First-principles data

| Formula | Space group | Functional | Result |
|---|---|---|---|
| Cs2K2Ge3Ta2SiO15 | P1, #1 | r²SCAN | cell volume per atom 16.6 Å^3/atom |
| CoZn | Pmma, #51 | PBEsol | largest local moment 1.29 Bohr magnetons; magnetization 0.00 T; absolute value of the spin polarization at EF 0.00 %; energetic preference for ferromagnetism over the lowest-lying alternative ordering -5 meV per magnetic atom |
| CuMgBeInTe4 | Pc, #7 | r²SCAN+rVV10 | magnetic moment per atom 0.00 μB/atom |
| Sr2Be(SO4)(OH)2F2 | C2, #5 | HSEsol | ΔHf -2.53 eV/atom |